{"compound": "a-In-Ga-Zn-O (In:Ga:Zn = 1:3:6) containing an O_i defect", "system": "site that at defect charge 0 hosts a peroxo group, with two O–Zn bonds of 1.96 and 1.98 Å from one O and two of 2.01 and 2.07 Å from the other", "method": "DD-PBE0", "remark": "a learned potential made the glass; not checked against measurements, and a related check on crystals missed; one site in one model; includes a lasting rearrangement of the glass", "E_CBM - E(0/2-) [eV]": 1.57, "E(0/2-) - E_VBM [eV]": 2.22}
{"compound": "one F atom replacing one O atom in amorphous In-Ga-Zn oxide (In:Ga:Zn atomic ratio 3:1:2)", "system": "original O-site coordination: 1 Ga + 2 In at 1.80, 2.07 and 2.24 Å, respectively", "method": "HSE06", "remark": "a learned potential made the glass; not checked against measurements; one site in one model; the ion has left its site, so it's more like an interstitial near a neutral vacancy", "E_CBM - E(1+/1-) [eV]": -0.71}
{"compound": "N occupying the oxygen site in underdense a-InGaZnO4 (ρ = 5.53 g cm⁻³)", "system": "first shell of the O site before the defect is introduced: Ga at 1.88 Å, Zn at 1.96, 2.03 and 2.12 Å", "method": "HISS", "remark": "a learned potential made the glass; not checked against measurements, and a related check on crystals missed; one site in one model; includes a lasting rearrangement of the glass", "E_CBM - E(1+/1-) [eV]": 1.15, "E(1+/1-) - E_VBM [eV]": 2.07}
{"compound": "a-In-Ga-Zn-O (In:Ga:Zn = 5:1:6) containing an H_i defect", "system": "number of atoms: 162, sample index: 1", "method": "HISS", "remark": "a learned potential made the glass; not checked against measurements", "(+1/-1) transition level below the conduction band minimum (most stable site for each charge state, hydride only for charge -1) [eV]": -0.80}
{"compound": "holes self-trapped as a peroxide in the +2 charge state in amorphous indium gallium oxide (In:Ga atomic ratio 1:5)", "system": "on atoms within a few Å of an O site at the top of the valence band, originally bonded to Ga at 1.77 Å, Ga at 1.81 Å", "method": "HISS", "remark": "a learned potential made the glass; not checked against measurements, and a related check on crystals missed; one site in one model", "E_CBM - E(2+/0) [eV]": 2.46, "E(2+/0) - E_VBM [eV]": 1.33}
{"compound": "H at an interstitial site in amorphous In-Zn oxide (In:Zn = 1:3 at. ratio)", "system": "number of atoms: 153, sample index: 1", "method": "HISS", "remark": "a learned potential made the glass; not checked against measurements", "(+1/-1) transition level below the conduction band minimum (most stable site for each charge state, hydride only for charge -1) [eV]": -0.77, "(+1/-1) charge transition level below the conduction band minimum, between the most stable site of each charge state [eV]": -0.27}
{"compound": "one N atom replacing one O atom in amorphous In-Ga-Zn oxide (In:Ga:Zn atomic ratio 1:2:1)", "system": "oxygen site, original nearest neighbors: Ga 1.85 Å, Zn 1.94 Å, In 2.27 Å", "method": "HISS", "remark": "a learned potential made the glass; not checked against measurements, and a related check on crystals missed; a single hole may be bound too weakly; one site in one model", "donor ionization energy (1+/0) [eV]": 2.24, "E_CBM - E(0/1-) [eV]": 0.77, "E(1+/0) - E_VBM [eV]": 1.48, "acceptor ionization energy (0/1-) [eV]": 2.95}
{"compound": "F on O's site in amorphous In-Ga-Zn oxide (In:Ga:Zn = 2:1:1)", "system": "at an O site originally bonded to Zn at 1.91 Å, Zn at 1.95 Å, In at 2.13 Å, In at 2.14 Å", "method": "r2SCAN", "remark": "a learned potential made the glass; not checked against measurements; one site in one model; may include the glass's own relaxation; in a larger cell the conduction band may take its electrons; includes a lasting rearrangement of the glass", "E_CBM - E(1+/1-) [eV]": -0.73}
{"compound": "freestanding monolayer h-BN with Sn substituted at the B site", "method": "r2SCAN+rVV10+SOC", "remark": "the conduction band edge is a weakly bound state; such values missed their lab check", "E_CBM - E(0/1-) [eV]": 3.19}
{"compound": "oxygen vacancy (V_O) in amorphous gallium zinc oxide with Ga:Zn = 1:5", "system": "number of atoms: 150, sample index: 1", "method": "HSE06 (relaxed in HSE06)", "remark": "a learned potential made the glass; not checked against measurements; the RPA puts such levels lower in energy; corrected for the glass's own relaxation", "(+2/0) charge transition level below the conduction band minimum, between the most stable site of each charge state [eV]": -0.07}
{"compound": "interstitial O in amorphous In-Ga-Zn oxide (In:Ga:Zn = 2:1:2)", "system": "at a site where it rests at charge 0 as a peroxide ion, with O bonded to Zn at 1.99 Å, Zn at 1.99 Å, and O bonded to Zn at 1.96 Å, In at 2.24 Å", "method": "HSE06 (relaxed in HSE06)", "remark": "a learned potential made the glass; not checked against measurements, and a related check on crystals missed; one site in one model; a lower form of another sort isn't counted; the glass itself moved as HSE06 relaxed it", "E_CBM - E(0/1-) [eV]": -0.05, "acceptor ionization energy (0/1-) [eV]": 2.48}
{"compound": "hydrogen interstitial (H_i) in amorphous Ga2O3", "system": "number of atoms: 180, sample index: 4", "method": "DD-PBE0", "remark": "a learned potential made the glass; not checked against measurements", "(+1/-1) transition level below the conduction band minimum (most stable site for each charge state, hydride only for charge -1) [eV]": 0.56, "(+1/-1) charge transition level below the conduction band minimum, between the most stable site of each charge state [eV]": 0.56}
{"compound": "O at an interstitial site in amorphous In-Ga oxide (In:Ga = 1:2 at. ratio)", "system": "site with a peroxo group for q = 0, binding Ga (1.93 Å) and In (2.58 Å) through one O, and two In (2.09, 2.22 Å) through the other", "method": "HSE06", "remark": "a learned potential made the glass; not checked against measurements, and a related check on crystals missed; a single hole may be bound too weakly; one site in one model", "E_CBM - E(0/1-) [eV]": 0.51, "E_CBM - E(1-/2-) [eV]": 1.53, "acceptor ionization energy (0/1-) [eV]": 2.25, "E(1-/2-) - E_VBM [eV]": 1.23}
{"compound": "a-In-Ga-Zn-O (In:Ga:Zn = 1:4:1) containing an H_i defect", "system": "mean across samples", "method": "HSE06", "remark": "a learned potential made the glass; not checked against measurements; the RPA puts such levels lower in energy", "(+1/-1) transition level below the conduction band minimum (most stable site for each charge state, hydride only for charge -1) [eV]": -0.49}
{"compound": "one Cl atom replacing one O atom in amorphous In-Ga-Zn oxide (In:Ga:Zn atomic ratio 1:3:2)", "system": "original O-site coordination: 1 Ga + 2 In at 1.85, 2.09 and 2.09 Å, respectively", "method": "r2SCAN", "remark": "a learned potential made the glass; not checked against measurements; one site in one model; in a larger cell the conduction band may take its electrons", "E_CBM - E(1+/1-) [eV]": -0.48}
{"compound": "N on O's site in amorphous In-Ga-Zn oxide (In:Ga:Zn = 3:1:1)", "system": "mean over sites", "method": "HSE06 (relaxed in HSE06)", "remark": "a learned potential made the glass; not checked against measurements, and a related check on crystals missed", "donor ionization energy (1+/0) [eV]": 0.46, "E_CBM - E(0/1-) [eV]": 0.51, "E(1+/1-) - E_VBM [eV]": 1.76, "E(1+/0) - E_VBM [eV]": 1.84, "acceptor ionization energy (0/1-) [eV]": 1.79}
{"compound": "one N atom replacing one O atom in amorphous In-Ga-Zn oxide (In:Ga:Zn atomic ratio 1:1:4)", "system": "oxygen site, original nearest neighbors: Ga 1.83 Å, Zn 1.98 Å, In 2.05 Å", "method": "HSE06", "remark": "a learned potential made the glass; not checked against measurements, and a related check on crystals missed; the RPA puts such levels lower in energy; one site in one model", "E_CBM - E(1+/1-) [eV]": 0.52}
{"compound": "oxygen vacancy (V_O) in amorphous indium zinc oxide with In:Zn = 1:1", "system": "averaged over sites", "method": "HISS", "remark": "a learned potential made the glass; not checked against measurements; leaves out sites that trap nothing, so probably too deep for the whole film; some of its traps are shallow in r2SCAN, and may ionise in a larger cell", "E_CBM - E(2+/0) [eV]": 0.01, "CTL (+2/0) depth from the CBM, including any downhill hop at each charge [eV]": -0.13, "ε(+2/0) below the CBM, with both charge states at the same site [eV]": 0.18}
{"compound": "fluorine incorporated in place of oxygen in an amorphous Ga-Zn-O network (Ga-to-Zn ratio of 1 to 2)", "system": "O site, originally CN = 3 with r(O–Ga) = 1.86, 1.87 Å and r(O–Zn) = 2.00 Å", "method": "HSE06", "remark": "a learned potential made the glass; not checked against measurements; one site in one model; includes a lasting rearrangement of the glass", "E_CBM - E(1+/1-) [eV]": -0.37}
{"compound": "interstitial O in amorphous In-Ga-Zn oxide (In:Ga:Zn = 2:3:1)", "system": "at a site where it rests at charge 0 as a peroxide ion, with O bonded to In at 2.10 Å, In at 2.13 Å, and O bonded to Ga at 1.91 Å, In at 2.33 Å", "method": "HSE06 (relaxed in HSE06)", "remark": "a learned potential made the glass; not checked against measurements, and a related check on crystals missed; the RPA puts such levels lower in energy; one site in one model", "E_CBM - E(0/2-) [eV]": 1.05}
{"compound": "a-In-Ga-Zn-O (In:Ga:Zn = 3:2:1) containing an O_i defect", "system": "at a site where it rests at charge 0 as a peroxide ion, with O bonded to Ga at 1.94 Å, Ga at 2.00 Å, and O bonded to Zn at 1.97 Å, Zn at 2.35 Å", "method": "HISS", "remark": "a learned potential made the glass; not checked against measurements, and a related check on crystals missed; one site in one model", "E_CBM - E(0/2-) [eV]": 1.25, "E(0/2-) - E_VBM [eV]": 2.20}
{"compound": "a-In-Ga-Zn-O (In:Ga:Zn = 2:2:1) containing an H_i defect", "system": "number of atoms: 168, sample index: 1", "method": "HSE06", "remark": "a learned potential made the glass; not checked against measurements; the RPA puts such levels lower in energy", "(+1/-1) transition level below the conduction band minimum (most stable site for each charge state, hydride only for charge -1) [eV]": -0.97, "(+1/-1) charge transition level below the conduction band minimum, between the most stable site of each charge state [eV]": -0.79}
{"compound": "Cl on O's site in amorphous Ga-Zn oxide (Ga:Zn = 5:1)", "system": "at an O site originally bonded to Ga at 1.90 Å, Ga at 1.92 Å, Zn at 2.01 Å, Zn at 2.12 Å", "method": "DD-PBE0", "remark": "a learned potential made the glass; not checked against measurements; one site in one model", "E_CBM - E(1+/1-) [eV]": 0.39}
{"compound": "a-In-Ga-Zn-O (In:Ga:Zn = 2:1:3) containing an O_i defect", "system": "site hosting a peroxo group at defect charge 0, one O having In neighbors at 2.09 and 2.19 Å, its partner In at 2.20 Å and Zn at 2.24 Å", "method": "HSE06", "remark": "a learned potential made the glass; not checked against measurements, and a related check on crystals missed; the RPA puts such levels lower in energy; one site in one model", "E_CBM - E(0/2-) [eV]": 0.92}
{"compound": "fluorine incorporated in place of oxygen in an amorphous In-Ga-O network (In-to-Ga ratio of 3 to 1)", "system": "averaged over sites", "method": "HSE06 (relaxed in HSE06)", "remark": "a learned potential made the glass; not checked against measurements; some sites trap no further electrons; some of its traps are shallow in r2SCAN, and may ionise in a larger cell", "E_CBM - E(1+/1-) [eV]": -1.25}
{"compound": "an interstitial O2 molecule in amorphous In-Ga oxide (In:Ga = 1:1)", "system": "at a site beside a void where it rests at charge 0 as a triplet O2 molecule, with O bonded to no metal, and O bonded to no metal", "method": "HSE06", "remark": "a learned potential made the glass; not checked against measurements, and a related check on crystals missed; one site in one model", "E_CBM - E(0/2-) [eV]": 0.73, "E_CBM - E(0/1-) [eV]": 0.66, "E_CBM - E(1-/2-) [eV]": 0.79}